Computed values

* Cd2AlIn3Se8 in R-3m: HSE06 volume 25.7 Å³ per atom
* MgNi2O5 in Cmcm, spin-restricted: PBEsol volume 12.6 Å³ per atom
* Fe2CoNi5 in Pmmm, -1.2% [001] uniaxial strain: MEAM (force field) energy relative to the unstrained cell 0.953 meV/atom, uniaxial stress, positive in tension -2.245 GPa
* cadmium germanium arsenide in Ama2: r2SCAN energy of formation -0.08 eV per atom [observed: CdGeAs2 (I-42d): formation enthalpy = -64.8 kJ/mol, or -0.168 eV/atom]